DFT results

bare α-Al2O3(0001), ordered monolayer of the phosphonic acid C12H27O3P (R-PO(OH)2 → RPO3H* + H*, R = dodecyl, H* on a surface anion), 2.56 molecules per nm², 1 per cell | rev-vdW-DF2 (remark: not checked against measurements; protons moved, so the layer isn't quite the equation's product; includes a rearrangement of the surface) | reaction energy per molecule (from the uncoated surface and the gas, negative if favourable) -5.12 eV | reaction energy per area (from the uncoated surface and the gas, negative if favourable) -13.1 eV/nm²
SiH3(NMe2) adsorbed on Ge(100)-(2×1), with one Cl on each dimer atom, coverage 0.78 per nm², intact | ωB97M-V//r²SCAN+rVV10 (remark: not checked against measurements; at best metastable, as a reacted form is lower in r2SCAN+rVV10) | adsorption energy (negative if bound) -0.32 eV
clean TiN(100), reaction RuO4 → RuO4* (between the inhibitors) at a full inhibitor layer of acetylacetone (enol) (bound by Hacac → C5H7O2* + ½ H2; 3.4 per nm²), 1.78 nm² supercell, gas pressure 10 Pa | transition-state theory on optB88-vdW//r²SCAN+rVV10 (remark: not checked against measurements; each molecule is taken to wait as the bound ion; from a constrained structure, not a true saddle; its electronic state is in doubt; other bonds change too; the adsorbed precursor is ionized, so this holds only at about one per cell; the top may be a constrained point on the way into the layer; with estimated vibrations) | log10 of the net rate per site in s⁻¹, ignoring competing reactions (150 °C) -0.6 | log10 of the net rate per site in s⁻¹, ignoring competing reactions (250 °C) 1.8 | log10 of the net rate per site in s⁻¹, ignoring competing reactions (350 °C) 3.3
baddeleyite-type HfO2, In_Hf, q = -1, without scattering by free carriers, defect density 1e20 cm^-3, a < b < c setting | PBEsol (partly with r²SCAN force constants) + T-matrix and Boltzmann transport (remark: the same calculation in r2SCAN missed its lab check on dopants that give free carriers; the defect's scattering is probably a little low; the host's anharmonic force constants fit less well than usual) | lattice thermal conductivity at 300 K (along a) 12.4 W/(m K) | lattice thermal conductivity at 300 K (along b) 14.2 W/(m K) | lattice thermal conductivity at 300 K (perpendicular to a and b) 10.7 W/(m K)
non-crystalline InGaZnO4 formed by cooling at 270 kelvin per picosecond, Zn atom (neighbours O at 1.88, 2.02, 2.04 and 2.13 Å; H at 1.70 Å; nearest metal Zn at 2.71 Å; 1.7 Å from the defect) at interstitial H (charge 0; as H on metal; nearest metals Zn at 1.7 Å, Zn at 1.7 Å, Zn at 2.6 Å, Zn at 2.7 Å and Zn at 3.0 Å) | HSE06 on r²SCAN geometries (remark: a learned potential made the glass; this form is never the stable one in HSE06) | net s spin on the atom (in its PAW sphere) -0.006 electrons | net p spin on the atom (in its PAW sphere) -0.002 electrons | net d spin on the atom (in its PAW sphere) 0.064 electrons
BH3 adsorbed on bare monoclinic ZrO2(-111), coverage 0.75 per nm², intact | HSE06-D3//r²SCAN+rVV10 (remark: not checked against measurements) | adsorption energy (against half a free B2H6 molecule) -1.46 eV
low-cristobalite SiO2 (101) facet terminated by single silanols at 4.9/nm², C atom (in CH2O; bonded to 2 H and O, and to O of the surface) of reacted HCHO (turned into CH3O2 (with OH from the slab, on Si)), at a coverage of 0.61/nm² | r²SCAN ΔSCF on r²SCAN+rVV10 geometries (remark: not checked against measurements; other products may be lower) | core-level C 1s binding-energy shift (relative to C bonded to 2 H and O in gaseous HCHO) -0.67 eV | initial-state part of the C 1s shift (relative to C bonded to 2 H and O in gaseous HCHO) 0.74 eV | final-state (screening) part of the C 1s shift (relative to C bonded to 2 H and O in gaseous HCHO) -1.41 eV
the reaction C2H6* → C2H5* + H* on Ni-terminated δ-Ni2Si(100) (axes b < a < c) | RPBE//rev-vdW-DF2 | activation barrier from the adsorbed reactant 0.94 eV | energy of the transition state relative to the gas-phase reactant 1.02 eV
non-crystalline In-Ga oxide of metal composition In:Ga = 1:2, O atom (bonded to 3 In and 1 Ga at 2.00 to 2.23 Å), defect-free quenched configuration #2 | HSE06 on r²SCAN geometries (remark: such values missed their lab check; a learned potential made the glass) | quadrupole coupling C_Q of ¹⁷O 1.69 MHz
rutile GeO2 (space group P42/mnm), vacancy of O next to a vacancy of O, charge 0, atom: O with 2 Ge at 1.81 to 1.82 Å, 2.8 Å from the defect | PBEsol ΔSCF on r²SCAN geometries (remark: such values missed their lab check) | core-level O 1s binding-energy shift (relative to the perfect crystal) -1.05 eV
Zn-Hf co-doped wurtzite AlN with 16.7% Zn and 16.7% Hf on the cation sites, (0001) film, 0% epitaxial strain, one Al32Zn8Hf8N48 SQS supercell | r²SCAN+rVV10 | mean Bader charge of Al 2.50 e | mean Bader charge of Zn 1.09 e | mean Bader charge of Hf 2.33 e | mean Bader charge of N -2.23 e
a-In–Ga–Zn–O with cation ratio In:Ga:Zn = 1:1:2, O atom (bonded to 2 Ga and 1 Zn; to 1 In, 2 Ga and 1 Zn without the defect; 2.76 Å from the defect) at interstitial H (charge -1; as a hydroxyl; nearest metals Ga at 2.4 Å, In at 2.6 Å, Zn at 2.9 Å, Ga at 3.1 Å and Ga at 3.3 Å) | HSE06 on r²SCAN geometries (remark: such values missed their lab check; a learned potential made the glass; metals trap two of the electrons, and in HSE06 such forms are almost never as stable as charge +1; includes a lasting rearrangement of the glass) | quadrupole coupling C_Q of ¹⁷O 4.54 MHz
rutile TiO2 with 1 N_O and 1 H_i per 8-f.u. cell, lowest-energy config. found, stress = 0, SG Cm | r²SCAN+rVV10 (remark: not checked against measurements) | mean bond length of Ti 1.958 Å | shortest bond of Ti 1.877 Å | effective coordination number of Ti 5.9 | largest displacement of Ti from its ideal site 0.17 Å | largest displacement of O from its ideal site 0.11 Å | largest displacement of N from its ideal site 0.20 Å
P42/nmc tetragonal Hf0.5Zr0.5O2, La on 12.5% of cation sites, compensating O vacancies on 3.12% of O sites, -2% biaxial strain relative to the polar phase's (001) plane, lowest-energy orientation for this phase, one Hf14Zr14La4O62 SQS cell | r²SCAN (remark: not checked against measurements; the tetragonal cell is distorted, and is tetragonal only on average) | shortest edge of the pseudocubic cell 5.023 Å | middle edge of the pseudocubic cell 5.202 Å | longest edge of the pseudocubic cell 5.244 Å
AlN (space group P63mc), wurtzite, uniaxial tension along [2-1-13], all other stress components relaxed | r²SCAN | Young's modulus (at small strain) 320 GPa
gaseous methanesulfonic acid (MeSO3H), C atom (bonded to 3 H and S), free gas-phase molecule | HSE06 ΔSCF on r²SCAN+rVV10 geometries | core-level C 1s binding energy (from the vacuum level, calibrated to one measured line) 292.21 eV | core-level C 1s binding-energy shift (relative to C bonded to 4 H in gaseous CH4) 1.37 eV
cation-deficient wurtzite ZnO with 2.08% of cation sites vacant to compensate Sc on 4.17% of cation sites, σ = 0, single SQS configuration, Zn45Sc2O48 | PBEsol (remark: not checked against measurements) | static permittivity perpendicular to c (at fixed strain) 9.81 | static permittivity along c (at fixed strain) 11.35
a-In–Ga–Zn–O with cation ratio In:Ga:Zn = 1:2:1, O atom (neighbours In at 2.07 Å (which has 6 O), In at 2.09 Å (6 O), In at 2.12 Å (5 O)), no defects, quench #1, broadening = 1 eV, energy calibrated to expt. ZnO peak | r²SCAN with half a core hole (remark: such values missed their lab check; a learned potential made the glass) | onset of the O K-edge absorption (where the cross-section reaches 0.25 Mb) 531.47 eV | centroid of the O K-edge absorption (over 528 to 548 eV) 538.47 eV | peak energy of the O K-edge absorption (1st of 3 peaks) 533.7 eV | peak energy of the O K-edge absorption (2nd of 3 peaks) 537.3 eV | peak energy of the O K-edge absorption (3rd of 3 peaks) 546.9 eV
Rh(111) with 4.0 F per nm² on its terrace, etch step *RhF2 + *F → RhF3(g) (the Rh is an adatom, and takes F from the terrace), 0.99 nm² cell | rev-vdW-DF2//r²SCAN+rVV10 (remark: not checked against measurements; its electronic state is in doubt; r2SCAN+rVV10's magnetism here may be an artefact) | reaction energy (to the adsorbed products, before desorption) 0.41 eV | reaction energy (to the adsorbed product in its lowest form found) 0.02 eV
hexagonal HfRuP | HSE06 (remark: not checked against measurements; the lattice has imaginary phonons at 295 K in one or more functionals) | product ρλ of resistivity and mean free path (constant mean free path, along a) 29.2 ×10⁻¹⁶ Ω m² | product ρλ of resistivity and mean free path (constant mean free path, along c) 11.5 ×10⁻¹⁶ Ω m² | product ρλ of resistivity and mean free path (constant mean free path, averaged over directions) 19.3 ×10⁻¹⁶ Ω m²
RuSi (space group Pm-3m), tensile loading in the [111] direction, uniaxial stress state | r²SCAN (remark: past the first instability in r2SCAN) | transverse strain (perpendicular to the load and to [1-10], at 10% tensile strain) -2.9 % | transverse strain (perpendicular to the load and to [1-10], at 12.5% tensile strain) -3.4 % | transverse strain (perpendicular to the load and to [1-10], at 15% tensile strain) -4.0 % | transverse strain (perpendicular to the load and to [1-10], at 17.5% tensile strain) -4.6 % | transverse strain (perpendicular to the load and to [1-10], at 20% tensile strain) -5.1 % | transverse strain (perpendicular to the load and to [1-10], at 22.5% tensile strain) -5.7 %
bare InN(10-10) surface, reaction B(C2H5)3(g) → B(C2H5)2* + C2H5* (dissociative adsorption; B(C2H5)2 goes to the N atom and C2H5 to the In atom) at two bonded surface atoms (bare In and bare N), 1.61 nm² supercell | r²SCAN+rVV10 | zero-point correction to the activation barrier (from the adsorbed state) 0.01 eV | zero-point correction to the transition-state energy (relative to the separated reactants) -0.02 eV | zero-point correction to the adsorption energy before reaction -0.03 eV | zero-point correction to the reaction energy (from the separated reactants to the product) 0.00 eV
zinc-blende SiC, Rh_Si, charge +1, defect conc. 1E20 cm-3, w/o free-carrier scattering | PBEsol (partly with r²SCAN force constants) + T-matrix and Boltzmann transport (remark: the same calculation in r2SCAN missed its lab check on dopants that give free carriers; the defect's scattering is probably a little low; from a small supercell, whose images affect the defect strongly) | mean phonon-defect scattering rate (2 THz) 0.89 ns⁻¹ | mean phonon-defect scattering rate (3 THz) 11 ns⁻¹ | mean phonon-defect scattering rate (4 THz) 310 ns⁻¹ | mean phonon-defect scattering rate (6 THz) 80 ns⁻¹ | mean phonon-defect scattering rate (8 THz) 79 ns⁻¹ | mean phonon-defect scattering rate (12 THz) 87 ns⁻¹
gas-phase dissociative ionization e⁻ + n-C3F7I → CF3CFCF2I + F⁺ + 2 e⁻, parent molecule: heptafluoro-1-iodopropane | B2GP-PLYP-D3(BJ)//ωB97X-D3(BJ) (remark: this method's mean absolute error is over its lab check's limit) | thermochemical threshold energy at 0 K 22.16 eV